Simulation summary

| compound | symmetry | system | method | remark | result | experiment |
|---|---|---|---|---|---|---|
| orthorhombic Mg2WO5 | Cmcm, orthorhombic | - | SevenNet-0 (machine-learned potential) | without LO-TO splitting | highest optical phonon frequency at Γ 848 cm⁻¹ | - |
| tetragonal Ca3BeN2O | P4/mmm, tetragonal | - | MACE-MPA-0+D3(BJ) (machine-learned potential) | - | elastic constant C44 38.09 GPa; polycrystalline Poisson's ratio ν (Hill average) 0.262; longitudinal wave speed cL in a polycrystal 7.835 km/s; vt (polycrystal) 4.450 km/s; Debye characteristic temperature from elastic data 609.5 K | - |
| θ-Al2O3 | C2/m | -1.5% uniaxial strain along [010] | M05-2X | - | calculated Eg 10.33 eV | unstrained Al2O3 (θ, C2/m): band gap = 7.4 eV |
| rhombohedral GaAlNAs | R3m, rhombohedral | in the unit cell of GaAlNP | DFT-PBEsol | without LO-TO splitting | highest optical phonon frequency at Γ 705 cm⁻¹ | - |
| monoclinic In3GaTeS3 | Pm, monoclinic | biaxial ε∥ = +1%, (001) plane | DFT-PBEsol | doubtful | static dielectric constant 23.6 | - |
| tetragonal MoPt2Ag | P4/mmm, tetragonal | - | DFT-PBEsol | - | formation enthalpy -0.25 eV per atom | - |
| orthorhombic Ga2Al3P4As | Imm2, orthorhombic | biaxial ε∥ = -2.4%, (010) plane | DFT (LDA) | - | mean atomic volume 19.7 Å³/atom | - |
| cubic RbKNaBi | F-43m, cubic | - | hybrid DFT (HSE06) | - | CBM effective mass 0.06 mₑ | - |
| hexagonal V2GeN | P63/mmc, hexagonal | - | PET-OMat-S (machine-learned potential) | - | G_VRH 88.80 GPa; modulus of elasticity (Hill average) 228.2 GPa; elastic constant C11 275.1 GPa; elastic constant C12 124.6 GPa; elastic constant C13 126.4 GPa; elastic constant C33 285.1 GPa | - |
| trigonal Sc2AlN3 | P-3m1, trigonal | +2.4% equibiaxial strain in (0001), other strain components zero | DFT-PBEsol | - | strain energy 19.86 meV per atom; mean biaxial stress (tension positive) 12.48 GPa | - |
| orthorhombic Sn2Si5C | Cmm2, orthorhombic | - | OFR2 | - | mean atomic volume 20.2 Å³/atom | - |
| cubic Pt6Ag2B | Fm-3m, cubic | - | PET-MAD-S 1.6 (machine-learned potential) | - | mean atomic volume 15.1 Å³/atom | - |
| tetragonal LiAgAl2 | P4/mmm, tetragonal | - | PET-OMat-S (machine-learned potential) | - | lowest ω_opt(Γ) (< 0 if imaginary) 135.2 cm⁻¹ | - |
| trigonal Pd3AgCu2 | P-3m1, trigonal | - | vdW-DF-cx | doubtful: it includes the strain energy of another functional's geometry | formation enthalpy -0.05 eV per atom | - |
| MgCdPt2In2 | P-4m2 | - | PET-OMAD-S (machine-learned potential) | - | mean atomic volume 21.1 Å³/atom | - |
| tetragonal Ta2AuMg | P4/mmm, tetragonal | - | PET-OMat-S (machine-learned potential) | - | mean atomic volume 18.3 Å³/atom | - |